Calculated properties

NiFeMn2 (No. 65) by PBEsol (remark: doubtful) => magnetic moment 0.38 Bohr magnetons per atom
SnSeS (No. 164), (4+4) SL by rVV10 => mean atomic volume 25.3 Å³/atom